DFT results

According to PBEsol, the band of the bend of OH bonded to Si (mixed with the Si-O stretch of OH bonded to Si; motion of the slab's own bonds; the lower in wavenumber of 2 such; one mode per cell) at the reacting site after the step Y-O-H* + HfCl4 → Y-O-HfCl3* + HCl (earlier: YCp3 binds at O-H and loses Cp as CpH, then H2O replaces the grafted group's Cp with OH, releasing CpH (twice)) on α-cristobalite SiO2(101) with 4.9 single silanols per nm² (1.6 nm² cell) (remark: not checked against measurements; another conformer than in r2SCAN+rVV10; one OH had gained or lost an atom beforehand, which the equation doesn't show; the product may have lower forms; less sure, as it couples to atoms that were held) has an infrared intensity (per cell, field normal to the surface) of 110 km/mol.